DFT results

Calculations on gallium-site cobalt in zinc blende GaAs (charge -1, spin 3/2, about Td symmetry, nucleus: As with 4 Ga at 2.45 to 2.46 Å, 10.12 Å from the atom with the most spin, mean of 12 alike) with hybrid DFT (HSE06) yield a ⁷⁵As nuclear quadrupole coupling constant of -1.75 MHz, an EFG asymmetry (Vxx − Vyy)/Vzz of 0.28 and a local spin population from Voronoi analysis of 0.002 electrons.